When IrRh₂Sc₄ [R-3m, rhombohedral] is calculated with r2SCAN, the Sc 3d PDOS at E_F (states/eV/Sc atom) is 0.72, the Rh 4d PDOS at E_F (states/eV/Rh atom) is 0.14 and the Ir 5d PDOS at E_F (states/eV/Ir atom) is 0.099.

We ran r2SCAN on Ta6Nb2Au [C2/m] and found that its imaginary part of the interband dielectric function at 3 eV is 15 and its imaginary part of the interband dielectric function at 5 eV is 15.

When NaTl2AsF6 [Fm-3m] is calculated with r2SCAN, the computed minimum direct band gap is 4.03 eV and the bandgap calculated with spin–orbit coupling (SOC) is 3.74 eV.

We ran r2SCAN+U+rVV10 shifted to the HSE06 gap on Br₆Ge₂Mn [C2/m, monoclinic] and found that its lowest photon energy with direct absorption coefficient α_dir ≥ 1 μm⁻¹ is 3.39 eV, its computed absorption onset energy minus bandgap is 0.19 eV, its lowest photon energy with direct absorption coefficient α_dir ≥ 10 μm⁻¹ is 3.85 eV, its direct optical absorption coefficient α at λ = 589 nm is 0.00 per μm and its ideal PCE at 0.5 μm absorber thickness (direct transitions only) is 1.7 %.